Simulation summary

| Crystal | System | Method | Remark | EB(Ni 2p3/2) (EF = 0, calibrated to one experimental line) [eV] |
|---|---|---|---|---|
| pristine (010) facet of Pnma NiSi (smallest lattice constant b) | surface Ni atom (bonded to 4 Si, and to I and Ti of the adsorbate; 0.2 Å above the adsorbate-free surface's top heavy atom) beside intact adsorbed TiI4, coverage 0.89 per nm² | PBEsol ΔSCF on r²SCAN+rVV10 geometries | its lab check passed, but had no case like this; the thin slab distorts; the surface is metastable, as it has a lower form; partly dissociated, with a bond stretched by over 18%; its calibration, in a metal, may not carry over; at best metastable, as a reacted form is lower | 853.07 |